First-principles data

| formula | space group | theory | remark | mixing energy relative to BaSrTiSe4 and BaSrTiTe4 in the P21/m structure [meV atom⁻¹] |
|---|---|---|---|---|
| monoclinic BaSe2SrTe2Ti | #4 | AM05 | doubtful: it includes the strain energy of another functional's geometry | 5.818 |